Computed values

compound & system & method & remark & adiabatic electron affinity EA_ad [eV] \\
\hline
gaseous AlMe2(C2H4) & name: (ethylene)dimethylaluminium & ωB97M-V//ωB97X-D3(BJ) & not checked against measurements & 1.27 \\